First-principles data

rhombohedral AlInO₃ [R3, rhombohedral] / SevenNet-0 (machine-learned potential) (remark: without LO-TO splitting) / highest zone-center phonon 648 cm-1